MACE-MPA-0 (machine-learned potential) run on Co4GeSi3 in R3, rhombohedral, neutral antisite Si on the Ge sublattice, 32-atom host supercell, chemical potentials taken from the elemental phases finished: formation energy E_f = -0.89 eV
PET-OMat-S (machine-learned potential) run on ZrTiS2Se2 in P-3m1, trigonal, neutral interstitial H, 24-atom host supercell, chemical potentials taken from the elemental phases (remark: doubtful: it includes the strain energy of another functional's geometry) finished: formation energy E_f = 0.62 eV
GGA-PBEsol run on ZrTiO4 (zirconium titanate) in P2/c, monoclinic, neutral vacancy on the O sublattice (next to 1 Ti and 2 Zr), 36-atom host supercell, chemical potentials taken from the elemental phases finished: formation energy E_f = 5.99 eV
PET-OMat-S (machine-learned potential) run on beta-germanium(IV) nitride, neutral vacancy on the Ge sublattice, nitrogen-rich, 28 atoms/cell finished: formation energy E_f = 8.62 eV
GGA-PBE run on CuRh2N2Cl2 in R3m, rhombohedral, neutral antisite Cu on the Rh sublattice (site 2 of 2), 28-atom host supercell, chemical potentials taken from the elemental phases (remark: doubtful: it includes the strain energy of another functional's geometry) finished: formation energy E_f = 0.69 eV
WC run on trigonal selenium in P3221, trigonal, neutral lattice vacancy, 27-atom host supercell, chemical potentials taken from the elemental phases (remark: doubtful: it includes the strain energy of another functional's geometry) finished: formation energy E_f = 1.24 eV
LDA run on In3AlAs4 in Pmm2, orthorhombic, neutral vacancy on the As sublattice (next to 1 Al and 3 In), 32-atom host supercell, chemical potentials taken from the elemental phases (remark: doubtful: it includes the strain energy of another functional's geometry) finished: formation energy E_f = 3.16 eV
r²SCAN run on Na4SnO4 (sodium orthostannate) in P-1, triclinic, neutral vacancy on the O sublattice (site 3 of 4), 36-atom host supercell, chemical potentials taken from the elemental phases (remark: doubtful: it includes the strain energy of another functional's geometry) finished: formation energy E_f = 3.41 eV
PET-OMat-S+D3(BJ) (machine-learned potential) run on KO4I in I41/a, tetragonal, neutral vacancy on the I sublattice, 24-atom host supercell, chemical potentials taken from the elemental phases finished: formation energy E_f = 2.57 eV
PBE+D3(BJ) run on WMoS4 in P-3m1, trigonal, neutral antisite S on the W sublattice, 48-atom host supercell, chemical potentials taken from the elemental phases finished: formation energy E_f = 5.70 eV
SevenNet-0 (machine-learned potential) run on TlAlSSe in R3m, neutral Se-on-S antisite, 28-atom cell, from the pure elements finished: formation energy E_f = 0.23 eV
LDA run on B1 silver(I) chloride, neutral Ag interstitial, silver-rich, 32 atoms/cell finished: formation energy E_f = 1.07 eV